DFT results

At the revPBE+D3(BJ) level, a neutral Sb-on-P antisite in Al2PSb (P-4m2) (32-atom cell) shows a computed max. energy gap near EF of 0.775 eV and a computed HOMO-LUMO gap of 0.775 eV.